DFT results

With DFT-PBEsol, we obtain for Mg2Sb2S4BrCl (Cm) an effective mass of electrons of 0.40 m_0.
With DFT-PBEsol, we obtain for ZnIn3SbTe4 (P1) a calculated direct gap E_g,dir of 0.697 eV.
Calculations on Al3NAs2 (I-4m2) with LAK yield a mean atomic volume of 18.2 Å^3/atom.
Calculations on Mg3Mn3Se4Te2 (P3m1) (under biaxial strain of +3% in the (0001) plane) with B1WC (remark: not the ground state) yield a calculated bandgap energy of 1.41 eV.
With rVV10, we obtain for Sn3GeS2Se6 (P3m1) (under biaxial strain of +1.6% in the (0001) plane) a lowest ω_opt(Γ) (< 0 if imaginary) of 16.70 cm⁻¹.
Calculations on K4SnPbSe2Te2 (Pm) with DFT-PBEsol (remark: doubtful) yield a direction-averaged optical dielectric constant of 6.052 and a mean long-wavelength refractive index of 2.460.
Calculations on CdZnGeSe4 (I-4) (+1.2% [100] uniaxial strain) with optB88-vdW yield a calculated bandgap energy of 0.82 eV.
With r2SCAN+D4, we obtain for Cs2LiTlCl6 (Fm-3m) an ε(0) of 12.8.
With MACE-MPA-0 (machine-learned potential), we obtain for ZrFe3Co2 (Imm2) a bulk modulus B_0 of 174 GPa.
Calculations on WMoGeSi3 (Amm2) with TM (remark: doubtful: it includes the strain energy of another functional's geometry) yield a formation energy per atom of -0.50 eV atom⁻¹.
Calculations on MgHfZnGa (Pmmm) (under biaxial strain of +2.25% in the (010) plane) with mBEEF yield a mean atomic volume of 17.7 Å^3/atom.
With DFT-PBEsol, we obtain for Ga3NAs2 (P3m1) a mean atomic volume of 18.7 Å^3/atom.